revTPSS predicts that Co₂AlSi₂ in No. 164 (ε_biax = -2% in the (0001) plane) has a density of states within about 0.2 eV of the Fermi level of 0.270 states/eV per atom.